monoclinic Zn2PbSn (space group Pm, No. 6), (001) plane strained biaxially by +2%
functional: PBE
longest center-to-vertex distance in the Sn coordination polyhedron: 3.104 angstrom
strain perpendicular to the (001) plane: -2.233 %

CdSnO3 (space group C2/m), -1% biaxial strain in the (001) plane
functional: r²SCAN
longest center-to-vertex distance in the Sn coordination polyhedron: 2.116 angstrom
strain perpendicular to the (001) plane: 0.551 %

monoclinic Ag3Cu3Sn2 (space group Pm, No. 6), (100) plane strained biaxially by -1%
functional: PBE
longest center-to-vertex distance in the Sn coordination polyhedron: 3.140 angstrom
strain perpendicular to the (100) plane: 1.529 %

SnGe (space group Pmma), -1.6% uniaxial strain along [100]
functional: PBEsol
longest center-to-vertex distance in the Sn coordination polyhedron: 2.776 angstrom
mean transverse normal strain: 0.512 %

SnSi2Ge3 (space group Imm2), -1.2% biaxial strain in the (001) plane
functional: PBEsol
longest center-to-vertex distance in the Sn coordination polyhedron: 2.628 angstrom
strain perpendicular to the (001) plane: 0.960 %

monoclinic K2SnCl6, (010) plane strained biaxially by +0.8%
functional: r²SCAN
longest center-to-vertex distance in the Sn coordination polyhedron: 2.454 angstrom

Ge9SnSi2 (space group Cm), +4.5% uniaxial strain along [010]
functional: r²SCAN
longest center-to-vertex distance in the Sn coordination polyhedron: 2.614 angstrom
mean transverse normal strain: -0.778 %

Sn2SSe (space group Pmm2)
functional: PBE
longest center-to-vertex distance in the Sn coordination polyhedron: 3.241 angstrom

Sr3Ru2SnO9 (space group Cmmm), +0.75% biaxial strain in the (001) plane
functional: PBE
longest center-to-vertex distance in the Sn coordination polyhedron: 2.070 angstrom
strain perpendicular to the (001) plane: -0.384 %

orthorhombic FeSn2 (space group Fmmm, No. 69), +1% uniaxial strain parallel to [001]
functional: PBE
longest center-to-vertex distance in the Sn coordination polyhedron: 3.474 angstrom
mean transverse normal strain: -0.192 %

orthorhombic Cu2CdSnTe2S2 (space group Fmm2, No. 42), (001) plane strained biaxially by +3%
functional: PBEsol
longest center-to-vertex distance in the Sn coordination polyhedron: 2.758 angstrom
strain perpendicular to the (001) plane: -3.911 %

monoclinic Sn3Ge8Si3 (space group Cm, No. 8), +1.5% uniaxial strain parallel to [001]
functional: PBE
longest center-to-vertex distance in the Sn coordination polyhedron: 2.813 angstrom
mean transverse normal strain: -0.392 %

monoclinic Ca2SnTeO6 (space group C2/m, No. 12), (001) plane strained biaxially by +1.5%
functional: PBE
longest center-to-vertex distance in the Sn coordination polyhedron: 2.137 angstrom
strain perpendicular to the (001) plane: -1.310 %

η′-Cu6Sn5, (001) plane strained biaxially by -1%
functional: PBEsol
longest center-to-vertex distance in the Sn coordination polyhedron: 2.857 angstrom
strain perpendicular to the (001) plane: 0.915 %

orthorhombic Mn2Ir2SnSi (space group Pmn21, No. 31), (001) plane strained biaxially by -1%
functional: PBE
longest center-to-vertex distance in the Sn coordination polyhedron: 2.895 angstrom
strain perpendicular to the (001) plane: 1.026 %

monoclinic SnPtTe4 (space group P2/m, No. 10), (010) plane strained biaxially by -2%
functional: rev-vdW-DF2
longest center-to-vertex distance in the Sn coordination polyhedron: 3.006 angstrom
strain perpendicular to the (010) plane: 1.341 %